When Mo₆SnS₈ in No. 148 (uniaxial strain ∥ [0001]: -1.6%) is calculated with DFT-PBEsol (remark: doubtful), the mean density of states in a window of roughly ±0.4 eV centred on EF is 0.481 states/eV per atom.
When W2MoZrS8 in P-6m2 is calculated with optB88-vdW, the mean density of states in a window of roughly ±0.4 eV centred on EF is 0.150 states/eV per atom.
When Co₃NiSi₈ in No. 12 (+1% [010] uniaxial strain, lateral dimensions fixed) is calculated with DFT-PBEsol, the mean density of states in a window of roughly ±0.4 eV centred on EF is 0.285 states/eV per atom, the strain energy is 1.192 meV per atom and the uniaxial stress (tension positive) is 3.039 GPa.
We ran DFT (LDA) on LiMn₂S₄ in No. 227 (remark: doubtful) and found that its mean density of states in a window of roughly ±0.4 eV centred on EF is 0.457 states/eV per atom and its spin polarization around the Fermi energy is -81.55 %.